Computed values

When the gas-phase reaction RuHF2 → RuF + HF is calculated with ωB97M-V//PBE0-D3(BJ) (remark: not checked against measurements; the saddle lies below the separated products), the ΔH‡_298K for a single step is 142.6 kJ mol⁻¹, the single-step Gibbs free energy barrier at 298 K and 1 bar is 141 kJ mol⁻¹, the single-step Gibbs free energy barrier at 500 K and 1 bar is 140 kJ mol⁻¹ and the single-step Gibbs free energy barrier at 700 K and 1 bar is 140 kJ mol⁻¹.
When the gas-phase reaction HfI4 + cyclo[CH2SiH2CH2SiH2] → Hf(CH2SiH2CH2SiH2I)I3 (second reactant: a molecular model of a carbosilane ring of two Si; surface modeled: a low-k organosilicate) is calculated with r2SCAN-D4//ωB97X-D3(BJ) (remark: not checked against measurements; another of the model's groups binds in the highest saddle, which may lie too low), the activation enthalpy ΔH‡ at 298 K for the singlet pathway from isolated reactants is 96.6 kJ mol⁻¹.
When the gas-phase ligand exchange Ti(N(CH3)2)4 + Al(CH3)3 → Ti(N(CH3)2)3(CH3) + Al(N(CH3)2)(CH3)2 is calculated with ωB97M-V//ωB97X-D3(BJ) (remark: not checked against measurements; the saddle lies below the separated products), the activation enthalpy ΔH‡ at 298 K for the singlet pathway from isolated reactants is -6.4 kJ mol⁻¹.
We ran CCSD(T)//PBE0-D3(BJ) on the gas-phase reaction BCl2(StBu) → BCl2(SH) + Me2C=CH2 (remark: not checked against measurements) and found that its ΔH‡_298K for a single step is 226.2 kJ mol⁻¹.
We ran r2SCAN-D4//ωB97X-D3(BJ) on the gas-phase reaction MoOF4 + Si(NH2)4 → Mo(NHSi(NH2)3)(OH)F4 (second reactant: a molecular model of an amino group; surface modeled: silicon nitride) (remark: not checked against measurements; another of the model's groups binds in the highest saddle, which may lie too low; part of the path wasn't followed, so the barrier may be higher) and found that its activation enthalpy ΔH‡ at 298 K for the singlet pathway from isolated reactants is 62.7 kJ mol⁻¹.
When the gas-phase abstraction SiH2Cl2 + CH3 → SiH2Cl + CH3Cl is calculated with CCSD(T)//ωB97X-D3(BJ) (remark: the same calculation in ωB97M-V missed its lab check on activation energies), the doublet TS enthalpy relative to isolated reactants (T = 298 K) is 145.4 kJ mol⁻¹.
We ran r2SCAN-D4//PBE0-D3(BJ) on the gas-phase reaction BiH2(tBu) → BiH + isobutane (remark: not checked against measurements; the products need a change of spin) and found that its ΔH‡_298K for a single step is 138.2 kJ mol⁻¹.
We ran ωB97M(2)//PBE0-D3(BJ) on the gas-phase reaction ZnMe(nPr) → ZnHMe + propene (remark: not checked against measurements) and found that its ΔH‡_298K for a single step is 185.0 kJ mol⁻¹.
When the addition reaction MoO₂Cl₂ + H₂ → MoH(O)(OH)Cl₂ in the gas phase is calculated with r2SCAN-D4//ωB97X-D3(BJ) (remark: not checked against measurements), the activation enthalpy ΔH‡ at 298 K for the singlet pathway from isolated reactants is 166.7 kJ mol⁻¹.
We ran ωB97M(2)//PBE0-D3(BJ) on the gas-phase reaction InCl2(O2CH) → InHCl2 + CO2 (remark: not checked against measurements) and found that its ΔH‡_298K for a single step is 163.8 kJ mol⁻¹.
When the gas-phase reaction HfI4 + Si(NH2)(OSiH3)3 → Hf(NHSi(OSiH3)3)I3 + HI (second reactant: a molecular model of an amino group on oxide; surface modeled: silicon oxynitride) is calculated with r2SCAN-D4//ωB97X-D3(BJ) (remark: not checked against measurements; another of the model's groups binds in the highest saddle, which may lie too low), the activation enthalpy ΔH‡ at 298 K for the singlet pathway from isolated reactants is 27.2 kJ mol⁻¹.
We ran r2SCAN-D4//PBE0-D3(BJ) on the gas-phase reaction SiMe(OMe)3 → SiHMe(OMe)2 + HCHO (remark: not checked against measurements) and found that its ΔH‡_298K for a single step is 285.0 kJ mol⁻¹.